Computed values

ZnBe4S5 (zinc beryllium sulfide) in Cmc21 by r2SCAN -> density 2.82 g cm⁻³, ΔE vs. competing phases 19 meV atom⁻¹, atomization energy per atom 4.29 eV per atom
Y4GaTe3 in P2/c by r2SCAN -> density 5.81 g cm⁻³, ΔE vs. competing phases -6 meV atom⁻¹, atomization energy per atom 4.68 eV per atom, density of states at the Fermi level 0.31 per eV per atom